First-principles data

According to EAM (force field), a neutral native Ru interstitial in hcp Ru (36-atom cell, chemical potentials of the pure elements) has a formation enthalpy of 5.91 eV.

At the TPSS level, a neutral Cs-on-Au antisite in orthorhombic AuCsSe (space group No. 63) (24-atom cell, chemical potentials of the pure elements) (remark: doubtful: it includes the strain energy of another functional's geometry) shows a formation enthalpy of -0.61 eV.

At the r²SCAN level, a neutral O interstitial in alpha-PbO2 (space group Pbcn) (24-atom cell, Pb-rich) shows a formation enthalpy of 3.45 eV.

At the SevenNet-0 (machine-learned potential) level, a neutral vacancy on the O sublattice (next to 2 Nb) in tetragonal TiNbSr2O6 (space group No. 123) (30-atom cell, chemical potentials of the pure elements) shows a formation enthalpy of 5.49 eV.

According to r2SCAN+D4, a neutral vacancy on the Zn sublattice (site 1 of 2) in monoclinic ordered Mg0.5Zn0.5O (space group No. 12) (24-atom cell, chemical potentials of the pure elements) (remark: doubtful: it includes the strain energy of another functional's geometry) has a formation enthalpy of 5.10 eV.

At the MACE-MPA-0 (machine-learned potential) level, a neutral Zr vacancy (site 2 of 2) in Zr2HfSiO8 (space group Cmm2) (24-atom cell, from the pure elements) shows a formation enthalpy of 13.99 eV.

At the GGA-PBEsol level, a neutral vacancy on the O sublattice (next to 1 Al and 3 Ga) in monoclinic AlGaO3 (30-atom cell, chemical potentials of the pure elements) shows a formation enthalpy of 5.86 eV.

At the SevenNet-0 (machine-learned potential) level, a neutral native I interstitial in NaCl-type KI (supercell size: 32 atoms, chemical potential limit: K-rich) shows a formation enthalpy of 3.52 eV.

According to WC, a neutral vacancy on the Cl sublattice (13-fold site) in tetragonal CaBa3F4Cl4 (space group No. 107) (24-atom cell, chemical potentials of the pure elements) (remark: doubtful: it includes the strain energy of another functional's geometry) has a formation enthalpy of 4.47 eV.

According to PET-OMat-S (machine-learned potential), a neutral N vacancy (site 1 of 4) in AlB3N4 (space group Pm) (32-atom cell, from the pure elements) (remark: doubtful: it includes the strain energy of another functional's geometry) has a formation enthalpy of 5.55 eV.

At the GGA-PBEsol level, a neutral N interstitial in fluorite-type CoSi2 (space group Fm-3m) (24-atom cell, Si-rich) (remark: doubtful) shows a formation enthalpy of 1.44 eV.

According to r2SCAN+D3(BJ)-ATM, a neutral In-on-Al antisite (site 2 of 2) in monoclinic AlGaInAs3 (space group No. 8) (36-atom cell, chemical potentials of the pure elements) has a formation enthalpy of 0.58 eV.

At the PET-OMat-S (machine-learned potential) level, a neutral Na-on-Rb antisite in RbNaH2O2 (space group Pm) (48-atom cell, from the pure elements) shows a formation enthalpy of 0.03 eV.

According to WC, a neutral Ni vacancy (6-fold site) in TiNi5 (space group F-43m) (24-atom cell, Ni-rich) (remark: doubtful: it includes the strain energy of another functional's geometry) has a formation enthalpy of 1.24 eV.

At the PBE+D4 level, a neutral P-on-In antisite (site 2 of 3) in rhombohedral Ga3In3PAs5 (space group No. 146) (24-atom cell, chemical potentials of the pure elements) (remark: doubtful: it includes the strain energy of another functional's geometry) shows a formation enthalpy of 1.61 eV.

At the LDA level, a neutral vacancy on the Ag sublattice (next to 8 Ag and 5 Cu) in tetragonal AlCu2Ag2 (space group No. 107) (25-atom cell, chemical potentials of the pure elements) (remark: doubtful: it includes the strain energy of another functional's geometry) shows a formation enthalpy of 1.33 eV.